{"compound": "otherwise bare Si0.5Ge0.5(001)-2×1 surface, biaxially strained by −2.0% to match the in-plane lattice of Si", "system": "reaction Si2H5* → SiH(SiH3)* + H* (decomposition of an adsorbed fragment; the group's H moves to a surface Si atom that is three or more bonds from its site, and its Si atom bonds to a surface Si atom that is bonded to its site) at the two atoms of one dimer (Si-Si2H5 and Si-H), A = 2.36 nm² per surface cell", "method": "RPBE//r2SCAN+rVV10", "remark": "r2SCAN+rVV10 missed its lab check on barriers; a lower path may exist; a spin crossing wasn't calculated; a state with two lone dangling bonds may have a lower, spin-polarized form; a structure isn't fully relaxed; one random arrangement of the alloy", "activation energy of the reverse step, largest rise from a minimum to a saddle [eV]": 0.53}
{"compound": "GaF3(01-12) at its fivefold site", "system": "ligand transfer F* + AlH(CH3)2 → H* + AlF(CH3)2, which hands H to a top Ga atom (originally bonded to 5 F), 2.01 nm² cell", "method": "HSE06-D3(BJ)//r2SCAN+rVV10", "remark": "r2SCAN+rVV10 missed its lab check on barriers; a barrierless path may exist; a higher saddle may lie on the way; a lower path may exist; the saddle covers only a later part of the step; the saddle covers only part of the step; the saddle may be that of another motion", "reverse barrier from the adsorbed products [eV]": 0.40}
{"compound": "(OH + H)/GaN(10-10) (1 OH per top Ga site, 1 H per top N site)", "system": "etch step *Ga + *OH + HF(g) + NH3(g) → *Ga-F + H2O(g) + NH3(g) (HF turning OH into H2O, with NH3 as the proton's relay), simulation cell of 0.99 nm²", "method": "r2SCAN+rVV10", "remark": "not checked against measurements; a higher saddle may lie on the way; the saddle covers only a later part of the step; the saddle covers only part of the step", "reverse barrier from the adsorbed products [eV]": 0.21}
{"compound": "α-cristobalite SiO2(101) with 4.9 single silanols per nm²", "system": "etch step (*CH2)SiF3 + HF(g) + NH3(g) → *CH3 + NH3(g) + SiF4(g) (HF breaking the last Si-C back bond, with NH3 as the proton's relay), 1.63 nm² cell", "method": "HSE06-D3(BJ)//r2SCAN+rVV10 with a CCSD(T) cluster correction", "remark": "r2SCAN+rVV10 missed its lab check on barriers; a barrierless path may exist; a higher saddle may lie on the way; the saddle covers only a later part of the step; the saddle covers only part of the step", "reverse barrier from the adsorbed products [eV]": 1.89}
{"compound": "H-covered InN(0001)", "system": "reaction NH3(g) + H* → NH2* + H2(g) (exchange with a surface group; the molecule's H atom bonds to the surface group's H atom, and the rest of the molecule stays on the surface) at a surface In atom, H on three top atoms in four, 1.30 nm² cell", "method": "r2SCAN+rVV10", "remark": "not checked against measurements; a higher saddle may lie on the way; the barrier may be largely the molecule's release from another site; the saddle covers only a later part of the step; the saddle covers only part of the step; the saddle may be that of another motion", "reverse barrier from the adsorbed products [eV]": 0.35}
{"compound": "V_O near the interface of SiO2 on Si0.75Ge0.25(001), Si0.75Ge0.25 lattice-matched in plane to Si", "system": "5.7 Å into the amorphous SiO2 from interface 1, total charge +1, reaction: Si-H-Si → Si-Si + H on a nearby anion", "method": "HSE06", "remark": "one path at one site in one model; the products have a lower arrangement; not checked against measurements", "back-reaction barrier, Eb,rev [eV]": 1.51, "ΔE_rxn [eV]": 0.95}
{"compound": "interfacial Ge dangling bond (Si₂Ge back-bonds) at SiO2 on unstrained Si0.25Ge0.75(001)", "system": "0.9 Å into the Si0.25Ge0.75 from interface 1, total charge 0, reaction: Ge• + HF → Ge-F + H", "method": "RPBE", "remark": "one path at one site in one model; the released atom ends up bonded, not free; an end point may not be fully relaxed; the products have a lower arrangement; not checked against measurements", "back-reaction barrier, Eb,rev [eV]": 0.84, "ΔE_rxn [eV]": 0.30}
{"compound": "near-interface V_O, SiO2 on the polar faces of Al0.25Ga0.75N", "system": "3.0 Å into the amorphous SiO2 from interface 1, the metal face, (0001), of Al0.25Ga0.75N against SiO2, total charge 0, reaction: Si-Si + H2O → Si-OH + H-Si", "method": "HSE06", "remark": "one path at one site in one model; may include a change elsewhere in the stack; more than one step, with one saddle converged; not checked against measurements", "back-reaction barrier, Eb,rev [eV]": 2.80}
{"compound": "chlorine-passivated germanium (111) surface", "system": "reaction PH3(g) + Cl* → PH2* + HCl(g) (exchange with a surface group; the two bonds swap partners) at a surface Ge atom, A = 1.25 nm² per surface cell", "method": "RPBE//r2SCAN+rVV10", "remark": "not checked against measurements; a higher saddle may lie on the way; the saddle covers only a later part of the step; the saddle covers only part of the step", "reverse barrier from the adsorbed products [eV]": 1.91}
{"compound": "missing O atom near the interface of a GeO2 film on Ge(001)", "system": "2.1 Å into the amorphous GeO2 from interface 1, total charge 0, reaction: Ge-Ge + HF → Ge-F + H-Ge", "method": "HISS", "remark": "one path at one site in one model; not checked against measurements", "back-reaction barrier, Eb,rev [eV]": 1.77}
{"compound": "H-terminated Si(100)-(2×1) (one H per dimer atom)", "system": "etch step (*Si)2(*SiH)SiBr + Br2(g) → (*Si)2SiBr2 + *SiHBr (Br2 breaking the Si-Si dimer bond), simulation cell of 1.18 nm²", "method": "r2SCAN+rVV10", "remark": "this method missed its lab check on barriers; a lower path may exist; for an etchant aimed at that atom, though a free one may go elsewhere; the molecule's second half may instead land elsewhere or escape", "back-reaction barrier [eV]": 2.48}
{"compound": "clean m-HfO2(-111)", "system": "etch step *OH + *OH → *O + H2O(g) (H2O forming from OH and a neighbouring OH; once the site has reacted with 2 HF), surface area of 1.31 nm² per cell", "method": "HSE06-D3(BJ)//r2SCAN+rVV10", "remark": "not checked against measurements; a higher saddle may lie on the way; the initial surface may have a lower form; the reference surface relaxed to a lower form; the saddle covers only a later part of the step; the saddle covers only part of the step", "reverse barrier from the adsorbed products [eV]": 0.48}
{"compound": "a Si dangling bond (backed by three C) near the interface of nitrided SiO2 on the polar faces of 4H-SiC", "system": "0.7 Å into the 4H-SiC from interface 1, the Si face, (0001), of 4H-SiC against nitrided SiO2, total charge 0, reaction: Si-H + HF → Si-F + H2", "method": "HISS", "remark": "one path at one site in one model; the products have a lower arrangement; not checked against measurements", "back-reaction barrier, Eb,rev [eV]": 2.77, "ΔE_rxn [eV]": -0.88}
{"compound": "near-interface As dangling bond back-bonded to one Al, one Ga and one In in Al2O3/As-terminated In0.5Ga0.5As(001)", "system": "1.0 Å into the In0.5Ga0.5As from interface 2, the lower As-terminated (001) face of In0.5Ga0.5As against Al2O3, total charge 0, reaction: As-H + HCl → As-Cl + H2", "method": "HSE06", "remark": "one path at one site in one model; an end point may not be fully relaxed; more than one step, with one saddle converged; the path dips below its end; not checked against measurements", "back-reaction barrier, Eb,rev [eV]": 0.74}
{"compound": "clean GaAs(111)B-2×2", "system": "reaction H2O(g) → OH* + H* (dissociative adsorption) at two atoms of one trimer (bare As and bare As), 1.66 nm² cell", "method": "r2SCAN+rVV10", "remark": "this method missed its lab check on barriers; other bonds change too", "reverse barrier height Eb,rev [eV]": 0.46}